Simulation summary

alpha-quartz silicon(IV) oxide [P3$_{2}$21, No. 154], carbon-on-silicon substitution next to a sulfur-on-oxygen substitution, charge 0, C1 symmetry, local vibrational mode: the 2nd highest of 3, in a phonon gap; HSE06 at r²SCAN's lattice (remark: its lab check passed, but had no case like this; may lie within the host's longitudinal optical band); harmonic wavenumber 934 cm-1
hydroxyl-terminated monoclinic HfO$_{2}$($\bar{1}$11) with 2.3 terminal and 2.3 bridged OH per nm², band of the torsion of OH bonded to Hf (mixed with the Hf-O stretch of OH bonded to Hf; one mode per cell) at the reacting site before the step OH* + aniline → NHPh* + H2O, 1.3 nm² cell; r²SCAN+rVV10 (remark: such values missed their lab check in r2SCAN+rVV10); harmonic wavenumber 533 cm-1